DFT results

Crystal & Space group & System & Functional & Remark & Result \\
\hline
alpha-quartz SiO2 & P3221 & Al on Si's site next to F on O's site, charge +1, spin 1/2, about C1 symmetry, nucleus: O with 1 Si at 1.63 Å and 1 Al at 1.70 Å, 2.62 Å from the atom with the most spin & r2SCAN on HSE06 geometries & HSE06, which gave the structure, may spread the hole too far & quadrupole coupling eQVzz/h of ¹⁷O 5.11 MHz; net spin on the atom (in its Voronoi cell) 0.276 electrons \\
monoclinic hafnia & P2$_{1}$/c, No. 14 & hafnium–oxygen divacancy (V$_{\mathrm{Hf}}$–V$_{\mathrm{O}}$), charge -3, spin 1/2, on the O site with 3 Hf at a mean 2.08 Å, about C1 symmetry, nucleus: O with 4 Hf at 2.15 to 2.23 Å, 2.23 Å from the atom with the most spin & DFT-HSE06 & the sign means little, as η is near 1 & quadrupole coupling eQVzz/h of ¹⁷O -0.64 MHz; field-gradient asymmetry η 0.95 \\
antiferrodistortive STO & - & magnesium at the titanium position (Mg$_{\mathrm{Ti}}$), charge -1, spin 1/2, about C1 symmetry, nucleus: O with 2 Ti at 1.90 to 2.06 Å and 4 Sr at 2.75 to 2.79 Å, 5.18 Å from the atom with the most spin & PBEsol on HSE06 geometries & this charge is never the stable one; some of the distortion may be the host's own; the sign means little, as η is near 1 & quadrupole coupling eQVzz/h of ¹⁷O -1.37 MHz \\
rutile stannic oxide & P4$_{2}$/mnm, No. 136 & silicon at the tin position (Si$_{\mathrm{Sn}}$), charge +1, spin 1/2, about C2v symmetry, nucleus: O with 1 Si at 2.13 Å and 2 Sn at 2.24 Å, with the most spin & r2SCAN on HSE06 geometries & - & quadrupole coupling eQVzz/h of ¹⁷O -8.82 MHz; net spin on the atom (in its Voronoi cell) 0.719 electrons \\
InGaZnO4 & P2/m & Hf on In's site next to interstitial O, Ga and Zn ordered in rows, charge 0, spin 1/2, on the In site with 6 O at a mean 2.19 Å, about Cs symmetry, nucleus: O with 1 Zn at 1.98 Å and 3 In at 2.09 to 2.21 Å, 2.51 Å from the atom with the most spin, mean of 2 alike & r2SCAN on HSE06 geometries & this charge is never the stable one & quadrupole coupling eQVzz/h of ¹⁷O 1.30 MHz; net spin on the atom (in its Voronoi cell) 0.033 electrons \\
bixbyite indium(III) oxide & - & silicon–oxygen complex (Si$_{\mathrm{In}}$–O$_{\mathrm{i}}$), charge 0, spin 1/2, on the In site with 6 O at a mean 2.19 Å, about C1 symmetry, nucleus: O with 1 Si at 1.68 Å and 3 In at 2.15 to 2.36 Å, 4.56 Å from the atom with the most spin & r2SCAN on HSE06 geometries & this charge is never the stable one & quadrupole coupling eQVzz/h of ¹⁷O -2.08 MHz; net spin on the atom (in its Voronoi cell) 0.027 electrons \\
α-aluminum oxide & - & yttrium at the aluminum position (Y$_{\mathrm{Al}}$), charge +1, spin 1/2, about C1 symmetry, nucleus: O with 3 Al at 1.88 to 1.99 Å, with the most spin & r2SCAN on HSE06 geometries & - & quadrupole coupling eQVzz/h of ¹⁷O -8.93 MHz; net spin on the atom (in its Voronoi cell) 0.547 electrons \\
monoclinic gallium(III) oxide & - & interstitial carbon (C$_{\mathrm{i}}$), charge +3, spin 1/2, about Cs symmetry, nucleus: O with 1 C at 1.35 Å and 1 Ga at 1.96 Å, 1.35 Å from the atom with the most spin & r2SCAN on HSE06 geometries & this charge is never the stable one & quadrupole coupling eQVzz/h of ¹⁷O -7.15 MHz; net spin on the atom (in its Voronoi cell) 0.061 electrons \\
anatase titania & I4$_{1}$/amd, No. 141 & iron at the titanium position (Fe$_{\mathrm{Ti}}$), charge -1, spin 5/2, about D2d symmetry, nucleus: O with 2 Ti at 1.90 to 1.91 Å and 1 Fe at 2.04 Å, 2.04 Å from the atom with the most spin, mean of 2 alike & r2SCAN on HSE06 geometries & - & quadrupole coupling eQVzz/h of ¹⁷O 1.21 MHz; net spin on the atom (in its Voronoi cell) 0.120 electrons \\
HfSiO4 & I41/amd & vacancy of Hf, charge +1, spin 1/2, about C1 symmetry, nucleus: O with 1 Si at 1.60 Å and 2 Hf at 2.14 to 2.29 Å, 2.76 Å from the atom with the most spin & r2SCAN on HSE06 geometries & the state is in doubt & quadrupole coupling eQVzz/h of ¹⁷O -2.55 MHz; net spin on the atom (in its Voronoi cell) 0.036 electrons \\
ordered Hf$_{0.5}$Zr$_{0.5}$O$_{2}$ & Pc, No. 7 & hafnium monovacancy (V$_{\mathrm{Hf}}$), polar orthorhombic phase, Hf and Zr in alternate (001) planes, charge -1, spin 1/2, about C1 symmetry, nucleus: O with 1 O at 1.32 Å and 1 Zr at 2.42 Å, part of the defect and with the most spin & r2SCAN on HSE06 geometries & the state is in doubt & quadrupole coupling eQVzz/h of ¹⁷O 16.6 MHz; net spin on the atom (in its Voronoi cell) 0.587 electrons \\
monoclinic zirconium dioxide & - & oxygen–oxygen complex (O$_{\mathrm{i}}$–O$_{\mathrm{i}}$), charge +1, spin 1/2, about C1 symmetry, nucleus: O with 1 O at 1.36 Å and 3 Zr at 2.22 to 2.83 Å, part of the defect and with the most spin & DFT-HSE06 & the sign means little, as η is near 1 & quadrupole coupling eQVzz/h of ¹⁷O 14.2 MHz; field-gradient asymmetry η 0.90 \\